| formula | case | method | remark | result |
|---|---|---|---|---|
| BaO(001)–Ir(111) interface | - | r²SCAN+rVV10 with HSE06 band edges | - | n-SBH 1.90 eV |
| rhombohedral MoS2(0001)/β-Ag2MoO4(111) interface | - | r²SCAN+rVV10 | - | work of separation 0.58 J/m²; minimum interfacial distance 2.62 Å; interface dipole potential -1.13 eV |
| CaF2(111)–Pt3Sn(111) interface | - | r²SCAN+rVV10 with HSE06 band edges | - | n-SBH 4.51 eV |
| Ni2Si(100)–Cr(110) interface | - | r²SCAN+rVV10 | - | work of separation 4.35 J/m²; W_adh (upper limit 2 × metal surface energy) 4.35 J/m²; angle of contact 67 degrees; equilibrium interfacial distance d0 1.80 Å |
| I-42d ZnGeAs2(110) on F-43m GaP(110) | - | r²SCAN+rVV10 with dielectric-dependent hybrid r²SCAN band edges | not checked against measurements | valence-band edge of ZnGeAs2 above that of GaP 0.63 eV; conduction-band edge of ZnGeAs2 above that of GaP -0.70 eV |
| Fm-3m KCl(100) on P-3m1 Mg3Sb2(10-11) | - | r²SCAN+rVV10 | - | work of separation 0.44 J/m²; minimum interfacial distance 2.46 Å; interface dipole potential -1.15 eV |
| YGa/c-BN(001) interface | - | r²SCAN with HSE06 band edges | this method failed its lab check | n-SBH 2.84 eV; p-SBH 2.94 eV |
| YVO4(110)–Cu(001) interface | - | r²SCAN+rVV10 | this method failed a lab check: a work of adhesion's change between two substrates | work of separation 0.84 J/m²; W_adh (upper limit 2 × metal surface energy) 0.84 J/m²; angle of contact 126 degrees |
| cubic AlAs(110) grown on rhombohedral NiBr2(0001) | - | r²SCAN+rVV10 with HSE06 band edges | - | valence-band edge of AlAs above that of NiBr2 1.37 eV; conduction-band edge of AlAs above that of NiBr2 0.07 eV |
| Pnma YCuS2(100) on C2/c Li3TaO4(001) | - | r²SCAN+rVV10 | - | work of separation 0.81 J/m²; minimum interfacial distance 2.20 Å; interface dipole potential 1.82 eV |
| interface between crystalline Hf3NbC4 and a-Al2O3, with 4.5 O/nm² at the interface | - | r²SCAN with HSE06 band edges | a learned potential made the glass; doubtful | p-SBH 4.435 eV |
| ZrAs/GaN(0001) interface | - | r2SCAN meta-GGA | - | interface energy per unit area 0.22 J/m² |
| monoclinic HfZrO4(001)/cubic TaC(100) interface | - | r²SCAN+rVV10 | this method missed its lab check | static dielectric constant ε⊥ of the film perpendicular to its plane 19.9 |
| Zn in place of Ga or In at the interface of TiN(001) on In0.5Ga0.5As(001) | 1.44×10¹⁴ per cm² | HSE06 hybrid DFT | an idealized interface; the same calculation in r2SCAN failed its lab check on Si and Ge | ΔE (substituting for Ga in bulk In0.5Ga0.5As, relative to the main interface site) 0.46 eV; relative energy for Ga-site substitution in the fourth In0.5Ga0.5As atomic layer (main interface site = 0) 0.00 eV; energy for Ga-site substitution in the second In0.5Ga0.5As atomic layer with respect to the main interfacial site -0.04 eV |
| film of MoSi2-type TaNi2(110) on fluorite-type RaF2(111) | - | r²SCAN+rVV10 with HSE06 band edges | this method failed a lab check: a barrier's change between two metals on one substrate | n-SBH 1.64 eV; p-SBH 6.16 eV |
| tetragonal CdSnP2(110) grown on chalcopyrite CuAlTe2(110), lattice match 3 | - | HSE06 hybrid DFT | this method missed its lab check | valence-band edge of CdSnP2 above that of CuAlTe2 -0.35 eV; conduction-band edge of CdSnP2 above that of CuAlTe2 -1.26 eV |
| I-42d AgAlTe2(101) on P-4m2 InGaSb2(100) [zincblende (110)] | - | r²SCAN+rVV10 with HSE06 band edges | - | valence-band edge of AgAlTe2 above that of InGaSb2 -0.78 eV; conduction-band edge of AgAlTe2 above that of InGaSb2 1.07 eV |
| K0.5Ag0.5NbO3/CaHfO3 on SrTiO3(001) | - | a dielectric-dependent hybrid + spin-orbit coupling | this method failed a lab check: barrier for electrons | conduction-band edge of CaHfO3 above that of K0.5Ag0.5NbO3 3.371 eV |
| Pm-3m HoTl(110) on F-43m TiNiSn(110) | - | r²SCAN+rVV10 with HSE06 band edges | this method failed a lab check: a barrier's change between two metals on one substrate; 4f levels left out | n-SBH 0.08 eV; p-SBH 0.52 eV |
| substitutional Mg on the Ga site at the Pt(001)/GaAs(001) interface | 1.56×10¹⁴ per cm² | HSE06 hybrid DFT | a coarse k-mesh; an idealized interface; the same calculation in r2SCAN failed its lab check on Si and Ge | dopant-induced shift of the electron Schottky barrier 0.43 eV |
| orthorhombic Mo2C(010)/A15 Nb3Au(110) interface | - | r²SCAN+rVV10 | - | work of separation 5.12 J/m²; minimum interfacial distance 2.14 Å; work function difference (Mo2C minus Nb3Au) 0.17 eV |
| junction between InP1−xSbx (x = 0.375) and GaSb, (001) orientation, at the in-plane lattice constant of GaSb | - | HSE06 + spin-orbit coupling | - | conduction-band edge of GaSb above that of InP0.625Sb0.375 0.439 eV; valence-band edge of InP0.625Sb0.375 above that of GaSb -0.381 eV; calculated band gap Eg of InP0.625Sb0.375 0.531 eV; calculated band gap Eg of GaSb 0.589 eV |
| Cmcm Nb2B3(010) on I41/amd HfSiO4(100) | - | r²SCAN+rVV10 | this method failed a lab check: work of separation | work of separation 1.61 J/m² |
| NbSi2/c-BN(001) interface | - | r2SCAN meta-GGA | - | interface energy per unit area 3.88 J/m² |